Computed values

compound; symmetry; theory; result
Ce₂Rh₂Ga; P1̄, no. 2; r2SCAN; "average QTAIM charge of Ce 1.25 e; average QTAIM charge of Rh -1.12 e; average QTAIM charge of Ga -0.26 e"
RbCuNb₃Cl₉; P1̄, no. 2; r2SCAN shifted to the HSE06 gap; "refractive index extrapolated to infinite wavelength 2.54; high-frequency relative permittivity 6.46; n(589 nm) 1.63; optical anisotropy Δn in the long-wavelength limit 0.031; birefringence at 589 nm 0.173; E_onset (direct absorption, α = 1/μm) 1.61 eV"